Calculated properties

Calculations on InSr2Ge (Amm2) with r²SCAN yield a mean Bader basin volume (Sr) of 22.7 Å³, a mean Bader basin volume (In) of 42.5 Å³ and a mean Bader basin volume (Ge) of 42.0 Å³.

With r²SCAN, we obtain for FePt9Zn2 (P4/mmm) a mean Bader basin volume (Fe) of 9.4 Å³, a mean Bader basin volume (Pt) of 16.4 Å³ and a mean Bader basin volume (Zn) of 9.8 Å³.

Calculations on VTiAc2O6 (P2_1/c) with r²SCAN+U yield a mean Bader basin volume (Ac) of 20.1 Å³, a mean Bader basin volume (Ti) of 6.7 Å³, a mean Bader basin volume (V) of 8.8 Å³ and a mean Bader basin volume (O) of 12.2 Å³.

Calculations on La2CoCuN (P4/mmm) with r²SCAN yield a mean Bader basin volume (La) of 22.4 Å³, a mean Bader basin volume (Co) of 17.3 Å³, a mean Bader basin volume (Cu) of 24.8 Å³ and a mean Bader basin volume (N) of 12.0 Å³.

With r²SCAN, we obtain for CuCa2O2Cl (R-3m) a mean Bader basin volume (Ca) of 12.8 Å³, a mean Bader basin volume (Cu) of 21.1 Å³, a mean Bader basin volume (O) of 16.3 Å³ and a mean Bader basin volume (Cl) of 28.8 Å³.

Calculations on Co3Te8 (R-3) with r²SCAN yield a mean Bader basin volume (Co) of 12.6 Å³ and a mean Bader basin volume (Te) of 27.6 Å³.

Calculations on Mo4Co5Na2O16Cl4 (P-1) with r²SCAN+U yield a mean Bader basin volume (Na) of 9.8 Å³, a mean Bader basin volume (Co) of 9.5 Å³, a mean Bader basin volume (Mo) of 10.9 Å³, a mean Bader basin volume (O) of 15.2 Å³ and a mean Bader basin volume (Cl) of 30.3 Å³.

Calculations on Pd9BaGe2 (I4_1/amd) with r²SCAN yield a mean Bader basin volume (Ba) of 23.4 Å³, a mean Bader basin volume (Pd) of 17.1 Å³ and a mean Bader basin volume (Ge) of 13.7 Å³.

Calculations on Cu2Pd4Mg2B (I4/mmm) with r²SCAN yield a mean Bader basin volume (Mg) of 5.6 Å³, a mean Bader basin volume (Pd) of 19.6 Å³, a mean Bader basin volume (Cu) of 13.8 Å³ and a mean Bader basin volume (B) of 6.6 Å³.

Calculations on BaZr4Se8 (R-3m) with r²SCAN+rVV10 yield a mean Bader basin volume (Ba) of 29.6 Å³, a mean Bader basin volume (Zr) of 13.7 Å³ and a mean Bader basin volume (Se) of 35.1 Å³.

With r²SCAN, we obtain for TiTc (Pm-3m) a mean Bader basin volume (Ti) of 9.5 Å³ and a mean Bader basin volume (Tc) of 20.0 Å³.

With r²SCAN+rVV10, we obtain for LaBa2Te3 (C2/m) a mean Bader basin volume (Ba) of 29.4 Å³, a mean Bader basin volume (La) of 25.4 Å³ and a mean Bader basin volume (Te) of 50.5 Å³.